When the band of the bend of OH bonded to Hf and Zr (mixed with the Zr-O stretch of OH bonded to Hf and Zr; torsion of OH bonded to Si; the 2nd highest in wavenumber of 3 such; one mode per cell) at the reacting site after the step Zr-O-H* + HfCl4 → Zr-O-HfCl3* + HCl (earlier: ZrCl4 binds at O-H and loses Cl as HCl, then H2O replaces the grafted group's Cl with OH, releasing HCl (three times)) on OH-terminated α-cristobalite SiO2(101) with 4.9 single Si-OH groups per nm² (in-plane cell area of 1.6 nm²) is calculated with r2SCAN+rVV10 (remark: such values missed their lab check in r2SCAN+rVV10; the product may have lower forms; less sure, as it couples to atoms that were held), the harmonic wavenumber is 524 cm-1.